Calculated properties

## Fe<sub>2</sub>Co<sub>7</sub>Pt (space group P3m1)
EAM (force field) results
atomic volume: 11.5 A^3/atom